DFT results

With r2SCAN meta-GGA, we obtain for a (10-10) film of AuBi (about 12 Å thick) a density of states within about 0.2 eV of the Fermi level of 0.374 states/eV per atom. Calculations on a neutral Hf vacancy (site 3 of 3) in ScHf5N5 (P-1) (33-atom cell) with GGA-PBEsol yield a density of states within about 0.4 eV of the Fermi level of 0.308 states/eV per atom. With HSE06 hybrid DFT, we obtain for AlNi8RhLa2 (Cmmm) a density of states within about 0.4 eV of the Fermi level of 0.535 states/eV per atom. Calculations on lithium incorporated on the palladium sublattice (Li_Pd) (site 2 of 2) in Sn2Ag3NiPd2 (Pm) (substitution level 1/8) with GGA-PBEsol yield a substitution energy of -0.20 eV. Calculations on Lu4C3 (I-43d) with HSE06 hybrid DFT yield a calculated band gap of 1.26 eV. With PET-OMat-S (machine-learned potential), we obtain for N substituting for B in Nb3B2 (P4/mbm) (1 in 12) a substitution energy of 1.30 eV. Calculations on a (100)-oriented surface of ordered Mg0.2Hg0.8S0.2Te0.8 (I-4m2) (6.8-Å-thick slab) with PBEsol+D3 yield an electron affinity of 4.16 eV. With HSE06 hybrid DFT, we obtain for selenium incorporated on the oxygen sublattice (Se_O) (site 4 of 8) in ordered Hf0.5Ti0.5NbO4 (Pm) (substitution level 1/16) (remark: doubtful: it includes the strain energy of another functional's geometry) a substitution energy of 3.36 eV. Calculations on a neutral La vacancy in BaLa2O4 (Cmcm) (28-atom cell, from the pure elements) with WC (remark: doubtful: it includes the strain energy of another functional's geometry) yield a formation energy of 11.71 eV. With HISS, we obtain for a two-dimensional (2D) nanosheet of ordered PtS0.75Se1.25 (Cm) (layer count 2) a calculated band gap of 1.47 eV. With PET-OMat-S (machine-learned potential), we obtain for Zn8AgSc3 (P3m1) a shear modulus (Hill average) of 35.95 GPa, a Young's modulus (Hill average) of 93.62 GPa, a highest zone-centre vibration of the computed cell of 256.8 cm⁻¹, an energy of mixing from ScZn2 and AgZn2 in the P63/mmc structure of -26.11 meV/atom, a Poisson's ratio (Hill average) of 0.302 and a longitudinal speed of sound in a polycrystal of 4.469 km/s. With AM05, we obtain for a (10-10)-oriented surface of Ni2W (P6/mmm) (14.0-Å-thick slab) a surface energy of 3.28 J/m2.